First-principles data

compound & space group & method & mean atomic volume [Å³/atom] \\
\hline
Ca₂AuGe & Amm2, No. 38 & GGA-PBEsol & 24.2 \\